rev-vdW-DF2 run on EtCpH adsorbed on Ni/Si-terminated NiSi(111), EtCpH: 1-ethylcyclopentadiene finished: shortest adsorbate-to-substrate C–Si bond distance = 1.94 Å, shortest adsorbate-to-substrate C–Ni bond distance = 2.18 Å, longest C-C bond length in the adsorbate = 1.55 Å